Formula & Symmetry & System & Theory & Remark & Result \\
\hline
Ba2Au3Zn4Al & P-4m2 & neutral Zn vacancy (site 2 of 3), 40-atom cell & HSE12 & - & density of states N(E) averaged over approximately E$_F$ ± 0.4 eV 0.399 states/eV per atom \\
In6TeSe3S4 & P1 & - & PET-OMat-S (machine-learned potential) & - & volume 26 Å3/atom \\
Ti6CO2 & P-31m & neutral C interstitial, 27-atom cell & DFT (r2SCAN) & - & largest displacement of a host atom 3.689 Å \\
Mo$_4$V & #12 & (010) surface plane, 6.6 Å film & DFT (r2SCAN) & - & average nearest-neighbor distance 2.619 Å; film thickness (nucleus to nucleus) 4.300 Å; separation of the closest pair of atoms 2.613 Å \\
NbNa$_3$S$_2$Se$_2$ & #42 & - & DFT (r2SCAN) & - & calculated widest DOS gap near the Fermi level E$_F$ 1.798 eV; calculated HOMO-LUMO gap 1.798 eV \\
dicobalt phosphide & #189 & - & rMS-RPBEl & - & density of states N(E) averaged over approximately E$_F$ ± 0.4 eV 0.738 states/eV per atom; spin polarization P close to the Fermi level -66.23 %; highest spin moment of any atom 0.884 Bohr magnetons \\
NiPd & #156 & (11$\bar{2}$0) surface plane, 6.6 Å film & hybrid DFT (HSE06) & doubtful: it includes the strain energy of another functional's geometry & specific surface energy 1.5 J/m2 \\
HgAgSBr & #51 & arsenic dopant on a sulfur site, 1 in 8 & MS-B86bl & - & calculated widest DOS gap near the Fermi level E$_F$ 1.175 eV; calculated HOMO-LUMO gap 0.000 eV \\
VOF2 & Imm2 & - & HSE06+D3 & - & highest spin moment of any atom 1.076 Bohr magnetons \\
GeS$_2$O$_8$ & #12 & nitrogen dopant on an oxygen site (site 2 of 3), 1 in 24 & HSE06+D3(BJ) & - & energy of substitution 5.2 eV \\
Sb2Si2O7 & C2/m & - & GW (G₀W₀@HSE06) & - & calculated VBM–CBM gap 4.2 eV \\
AgMgBaGe$_2$ & #119 & - & hybrid DFT (HSE06) & doubtful: it includes the strain energy of another functional's geometry & E$_f$ -0.5 eV/atom \\